Calculated properties

(010) monoclinic ordered La2Br2.5Cl0.5 surface [C2/m], 4.0 Å film | r²SCAN | mean distance to the nearest neighbour: 2.910 Å | distance between the film's outermost nuclei: 2.812 Å | shortest distance between two atoms: 2.832 Å